First-principles data

LAK on r²SCAN geometries run on amorphous oxide of In and Ga in the atomic ratio 3:1, O atom (bonded to 3 In; 3.73 Å from the defect) at an O vacancy (charge +2; the missing O was bonded to 3 In and 1 Ga; nearest metals In at 2.2 Å, Ga at 2.2 Å, In at 2.3 Å, In at 2.5 Å and In at 3.3 Å) (remark: such values missed their lab check; a learned potential made the glass; the structure isn't a minimum in HSE06) finished: ¹⁷O QCC (C_Q) = 3.56 MHz
r²SCAN run on copper (Cu) (space group Fm-3m), interstitial C paired with Co substituting for Cu, 108-site supercell, 1.77 Å apart, sharing 4 host neighbours, C beside 5 Cu finished: excess relaxation volume of the pair over the two separated defects combined = -1.8 Å^3, largest shift in position of any host atom = 0.13 Å, partial charge on cobalt from Bader analysis = 0.23 e, d_min(Co-Cu) = 2.49 Å, offset Δr(Co) from the lattice site = 0.09 Å, partial charge on carbon from Bader analysis = -0.91 e
ωB97M-V//r²SCAN+rVV10 run on SiH3(NiPr2) adsorbed on bare hexagonal La2O3(0001), coverage 0.83 per nm², intact (remark: not checked against measurements) finished: adsorbate binding energy E_b (more negative = stronger binding) = -1.17 eV
RPBE on r²SCAN+rVV10 geometries run on ferroelectric t-PbZr0.5Ti0.5O3(001) (P4mm) between (001)-oriented chromium plates with no voltage across them, 16 cation planes thick, ending in (Zr,Ti)O2 below and PbO above, ordered alloy, bcc Cr strained to fit the film, abrupt single-domain model, polarized toward the top interface (remark: the same calculation in HSE06 missed its lab check; sensitive to spin; a band edge may be pinned at the Fermi level) finished: electron injection barrier at the electrode from which the polarization points away = 0.40 eV, Schottky barrier for electrons Φ_Bn (P toward the contact) = 0.24 eV, hole barrier height for polarization directed away from the interface = 2.09 eV, hole Schottky barrier height with polarization pointing toward the interface = 2.25 eV
RPBE//rev-vdW-DF2 run on *NH3 → *NH2 + *H on Ru(0001) predosed with chlorine to 6.9 atoms nm⁻², 1.02 nm² cell (remark: not checked against measurements) finished: energy change of the surface reaction, each species adsorbed on its own = 0.94 eV
r²SCAN run on AlCu (space group C2/m), Cu vacancy defect complexed with a F interstitial defect, vacancy on the 2a Cu site, cell with β = 125° finished: relaxation volume in a 240-site supercell = 5.8 Å^3, shortest defect–Al distance = 1.77 Å, F defect to vacant-site-center distance = 1.70 Å, Bader charge of the F defect atom = -1.02 e
LC-ωPBE-D3(BJ)/SMD//B3LYP-D4 run on bond-breaking attack by aqueous H2O2, whose O–O bond stays intact, on the Ti–O bond of the Ti-silicate model cluster TiF3–OSi(OH)3, 3 further explicit waters, etchant at 1 mol/L, a path on which the metal first binds the new group (remark: this method missed its lab check; includes the metal's uptake of water; the metal may hold too few waters; forms with a further bridge, which can be much lower, were left out) finished: relative free energy ΔG of the Ti–O bond-breaking transition state TS5 at 25 °C (separated reactants taken as zero) = -0.4 kJ mol⁻¹, G(product complex) − G(separated reactants) at 25 °C = -20.9 kJ mol⁻¹
PBEsol ΔSCF on r²SCAN+rVV10 geometries run on bare TiN(100) surface, C atom (bonded to H and 2 C, and to Ti of the surface) of intact adsorbed MgCp2, coverage 0.86 per nm² (remark: its lab check passed, but had no case like this; partly dissociated, with a bond stretched by over 18%) finished: C 1s core-level binding energy (CLBE, Fermi-level reference, aligned to one measured peak) = 284.79 eV
DD-PBE0 on HSE06 geometries run on alpha-quartz silica, Cu interstitial defect complexed with Zr on the Si site, charge 0, spin 1/2, about C1 symmetry, nucleus: Cu with 3 O at 2.13 to 2.44 Å and 1 Zr at 2.61 Å, part of the defect and with the most spin (remark: transition-metal guests' couplings missed their lab check; this charge is never the stable one; much of the isotropic part may be the PAW potential's error; the orbital term is left out, and may be large) finished: ⁶³Cu isotropic hyperfine constant = 3845 MHz
r²SCAN+rVV10//rev-vdW-DF2 run on the reaction MoH2Cp2* → MoH2(Cp)* + (Cp)* on Mo(110) precovered with 10.3 CO per nm², 1.75 nm² cell (remark: the same calculation in rev-vdW-DF2 missed its lab check on clean surfaces' barriers; the saddle has no imaginary mode on a rigid slab) finished: coverage-induced shift of the transition-state energy from its clean-surface value, both relative to the gas phase = 2.42 eV
DD-r²SCAN run on monoclinic gallium oxide, Mo on the Ga site, on the Ga site with 6 O neighbours at a mean 2.00 Å, net spin 2 μB at charge +1 and 3 μB at charge 0 (remark: the host also self-traps holes; from an extrapolated curve; such barriers missed their lab check, and real ones can be far lower) finished: E_b,p (classical, CC diagram, q = 0 before capture) = 1.73 eV
PBEsol run on Er-doped m-ZrO2 (P21/c), 6.25 cat% Er, with 1.56% compensating O vacancies, clamped to the polar phase's (001) plane at -2% biaxial strain, in its own lowest orientation, one quasi-random Zr30Er2O63 cell (remark: not checked against measurements) finished: energy relative to the polar o-phase (Pca2_1) film = -28.1 meV per formula unit
TASK on r²SCAN geometries run on Br-doped ZnO (P63mc, 1.39% of O sites substituted, 5.9×10²⁰ cm⁻³), periodic array of neutral dopants, at the undoped r2SCAN lattice, no spin-orbit coupling (remark: not checked against measurements) finished: E_F − E_CBM = 0.789 eV
ωB97M-V//r²SCAN+rVV10 run on clean m-HfO2(001), etch step CH2F2(g) → CH2F (on 1 Hf and 1 O) + F (on 2 Hf), with the surface's Hf-O parted (CH2F2 breaking its C-F bond), 1.06 nm² cell (remark: not checked against measurements; the surface is metastable, as it has a lower form) finished: activation energy E_a, referenced to the adsorbed state = 1.16 eV, transition-state energy relative to the separated reactants = 0.34 eV, reverse barrier = 3.84 eV
HSE06 run on C on Si's site near the interface of nitrided SiO2 on the polar faces of 4H-SiC, 3.2 Å into the 4H-SiC from interface 1, the Si face, (0001), of 4H-SiC against nitrided SiO2, at a site bonded to 4 C (remark: one site in one model; this method missed its lab check) finished: thermodynamic charge-state transition energy (+1/0) measured from the valence band top of 4H-SiC = 0.51 eV, +1/0 transition level below the CBM of 4H-SiC = 2.63 eV, (+1/0) charge transition level above the a-SiO2 VBM = 3.03 eV, CTL (+1/0) depth below the a-SiO2 CBM = 4.44 eV, thermodynamic charge-state transition energy (0/-1) measured from the valence band top of 4H-SiC = 2.74 eV, 0/-1 transition level below the CBM of 4H-SiC = 0.40 eV
RPBE//rev-vdW-DF2 run on cleavage of SiH4* into SiH3* and H* on the (111) face of Ni/Si-terminated NiSi predosed with 1.9 Me-amd per square nanometre, 1.54 nm² cell, Me-amd: N,N'-dimethylacetamidinate (remark: the search may have missed a lower arrangement of the layer) finished: transition-state energy referenced to the vapor-phase reactant = 0.57 eV
DD-RSH-CAM run on B-Nb2O5 (space group C2/c), Au on Nb's site (remark: spin-orbit coupling matters here, and is left out; less sure for a partly filled d or f shell) finished: (−4/−3) transition level above the valence band = 3.75 eV, (−4/−3) transition level below the conduction band = 1.07 eV
rev-vdW-DF2 run on Nb(110) with one top-layer Nb atom replaced by Rh finished: Rh height above the topmost atoms of the clean surface = -0.19 Å, off-site displacement of Rh = 0.19 Å, shortest d(Rh–Nb) = 2.62 Å, net charge on rhodium (Bader partitioning) = -1.18 e, maximal displacement magnitude among host atoms = 0.04 Å
HSE06 run on vacancy of In beside an adatom of H in free-standing monolayer InSe (remark: such sites, shapes and spins missed their lab check) finished: μ_spin, net, at charge +2 = 0.0 μB, d_NN(H–Se), q = +2 = 1.47 Å, z(H) − z(outer atomic plane), charge state q = +2 = 1.18 Å, Bader charge on H (q = +2) = -0.04 e, μ_spin, net, at charge +1 = 1 μB, d_NN(H–Se), q = +1 = 1.47 Å
optB88-vdW//rev-vdW-DF2 run on IrCl3* → IrCl2* + Cl* step on IrSi(011) with Si termination, axes b < a < c, and 19.1 Ir per nm² preadsorbed, 1.57 nm² cell (remark: the same calculation in rev-vdW-DF2 missed its lab check on clean surfaces' barriers; the surface itself rearranges; an adsorbed state may be short-lived; it may split as it lands) finished: activation barrier relative to the adsorbed reactant = 0.12 eV
r²SCAN+rVV10//rev-vdW-DF2 run on *CH2CCHCO → *CHCCHCO + *H on the Al/Ru-terminated RuAl(110) facet (remark: the same calculation in rev-vdW-DF2 missed its lab check; the slab's lower magnetic state isn't used) finished: activation barrier relative to the adsorbed reactant = 0.07 eV
HSE06 ΔSCF on r²SCAN+rVV10 geometries run on hydroxylated m-ZrO2(-111) at a bridging OH coverage of 4.5 nm⁻², surface O atom (bonded to H and Zr; accepting an H bond from N, accepting an H bond from O; 0.4 Å above the adsorbate-free surface's top heavy atom) beside intact adsorbed NH3, coverage 0.75 per nm² (remark: its lab check passed, but had no case like this; a bond of the surface opens) finished: O 1s binding energy (referenced to the vacuum level of the adsorbate-free surface, calibrated to one measured line) = 535.45 eV, O 1s core-level shift with respect to the substrate line = 0.82 eV
transition-state theory on r²SCAN+rVV10 run on Si(110), with one H on each top Si atom, etch step (*Si)Si(OH)3 + H2O(g) + H2O(g) → *SiH + H2O(g) + Si(OH)4(g) (H2O breaking the last Si-Si back bond, with a second H2O as the proton's relay; once the site has reacted with 2 H2O), 1.25 nm² cell (remark: this method missed its lab check on barriers; a lower path may exist; in some methods the barrier is that of a needless saddle; the relay never takes the proton) finished: log₁₀[k(25 °C)/s⁻¹] for reaction from the adsorbed complex = -9.6, log₁₀[k(250 °C)/s⁻¹] for reaction from the adsorbed complex = -0.3, log₁₀[k(600 °C)/s⁻¹] for reaction from the adsorbed complex = 4.6
HSE06 run on InGaZnO4 (space group P2/m), vacancy of O, Ga and Zn ordered in rows, charge +1, spin 1/2, on the O site with 3 In and 1 Zn at a mean 2.12 Å, about Cs symmetry, nucleus: O with 2 Ga at 1.90 Å and 1 Zn at 1.94 Å, 3.21 Å from the atom with the most spin (remark: this charge is never the stable one) finished: isotropic hyperfine parameter a for ¹⁷O = -24.7 MHz, A_dip(¹⁷O) (A∥ = A_iso + 2A_dip) = -3.16 MHz, oxygen-17 quadrupole coupling constant (QCC) = 5.60 MHz, η = 0.17, net spin within the atom's Voronoi cell = 0.025 electrons, PAW-sphere s spin population of the atom = 0.003 electrons
optB88-vdW on rev-vdW-DF2 geometries run on bare θ-TaN(0001), Ta termination, ordered monolayer of the carboxylic acid C7H6O2 (R-COOH → RCOO* + ½ H2, R = phenyl) (remark: not checked against measurements; the uncoated surface has a lower, rebuilt form; a small difference, which magnifies errors; at one density or more, a carboxylate has bent over, and binds through its carbon too; at one density or more, a ring has leant over, and binds through its carbons) finished: reaction energy ΔE_r per molecule inserted into the monolayer (from 3.36 to 3.84 molecules/nm², negative if downhill) = -3.8 eV
transition-state theory on PBEsol run on Bi adatom on Ti(0001) (remark: the same calculation in r2SCAN+rVV10 missed its lab check on barriers; the saddle is unconfirmed; the program warned about an electronic state; only a scale, as the barrier is under 3 kT) finished: hopping rate per path in the easiest direction at 25 °C = 2.5e+11 s⁻¹, hopping rate per path in the easiest direction at 100 °C = 3.4e+11 s⁻¹, hopping rate per path in the easiest direction at 250 °C = 4.8e+11 s⁻¹, hopping rate per path in the easiest direction at 400 °C = 5.8e+11 s⁻¹
r²SCAN run on near-interface Ge dangling bond with three Ge back-bonds at GeO2/Ge(001), 0.9 Å into the Ge from interface 1, total charge 0, reaction: Ge-H → bare Ge + H in a nearby bond (remark: one path at one site in one model; only H's modes are counted; not checked against measurements) finished: change in forward barrier height due to zero-point energy, for hydrogen = -0.060 eV, ZPE correction to the forward barrier (D) = -0.042 eV, zero-point energy correction to the reverse barrier for hydrogen = -0.042 eV, ZPE correction to the reverse activation energy (D) = -0.030 eV, reaction ZPE change, products minus reactants, with ¹H = -0.018 eV, zero-point energy correction to the reaction energy, with deuterium = -0.013 eV
RPBE+D4 run on Al diffusion along the coherent interface of Cu(111) with two sheets of h-BN, matched at 1:1 surface cells, rotated by 0°, BN strained by 0.7% and 0.7% (remark: the same calculation in r2SCAN missed its lab check; an idealized interface) finished: energy change on segregation from the lowest-energy site in bulk Cu (negative if energetically favourable) = -0.10 eV
ωB97X-D3(BJ) run on gaseous NbCl5(C2H4)⁻, doublet, anion of: pentachloro(ethylene)niobium finished: zero-point energy correction = 1.646 eV
r²SCAN-D4/SMD//B3LYP-D4 with no outer waters run on aqueous conversion of [Cu(HO2)(H2O2)(O2)(H2O)] (square planar, triplet, ligand bound by 2 O and 1 OH, protonated at O ×2 and coordinated O) to [Cu(HO2)(H2O2)(O2)(H2O)] (square pyramidal, singlet, ligand bound by 3 O and 1 OH, protonated at O ×2 and coordinated O), ligand, in any protonation state: peroxide (remark: not checked against measurements; a ligand is largely a radical, so the oxidation state is only formal) finished: ΔG° at 25 °C = 13.4 kJ mol⁻¹
r²SCAN+rVV10//rev-vdW-DF2 run on SiH4 adsorbed on Si-terminated PtSi(011) (axes b < a < c) precovered with 3.8 CH3 per nm², 1.58 nm² cell (remark: the same calculation in rev-vdW-DF2 missed its lab check on clean surfaces) finished: adsorption energy ΔE_ads (exothermic negative) = -0.27 eV, ΔE_ads relative to the clean surface (positive = weaker adsorption) = -0.03 eV
dielectric-dependent r²SCAN hybrid on r²SCAN geometries run on silicon carbide (SiC) (space group P63mc), Na interstitial at the C-core 90° basal Shockley partial dislocation, 4H polytype, Burgers vector 1/3⟨1-100⟩, line along ⟨11-20⟩, glide plane (0001), core structure: glide set, with the single-period reconstruction, one defect per 12.3 Å of line (remark: the same calculation in r2SCAN missed its lab check in Si; the clean core has a lower form, which was corrected for) finished: E_b to the dislocation (q = +1, E_b > 0 attractive) = 2.13 eV